DFT results

At the DFT-r2SCAN level, lanthanum oxide bromide (P4/nmm) shows an E_f of -3.40 eV per atom.